Computed values

## InGaZnO$_4$ with an amorphous structure, O atom (bonded to 1 In, 2 Ga and 1 Zn; 3.18 Å from the defect) at an O vacancy (charge 0; the missing O was bonded to 1 In and 3 Zn; nearest metals Zn at 1.7 Å, Zn at 1.9 Å, In at 2.0 Å, Zn at 2.5 Å and Ga at 3.5 Å)
LAK on r2SCAN geometries results
remark: such values missed their lab check; a learned potential made the glass; it may ionize in a larger cell
quadrupole coupling C_Q of ¹⁷O: 1.42 MHz